Formula	System	Functional	Remark	E_B(Zn 2p3/2) (adsorbate-free surface E_vac = 0, calibrated to one experimental line) [eV]
hydroxylated wurtzite ZnO(0001), with 5.6 bridging OH per nm²	surface Zn atom (bonded to 3 O, and to O of the adsorbate; 1.4 Å below the adsorbate-free surface's top heavy atom) beside intact adsorbed acetylacetone (enol), coverage 0.92 per nm²	HSE06 ΔSCF on r2SCAN+rVV10 geometries	the slab has an unscreened polarization field; the slab's own field lowers the top's lines by roughly 0.2 eV against the substrate's; its calibration, in a metal, may not carry over; at best metastable, as a reacted form is lower; a bond of the surface opens	1024.51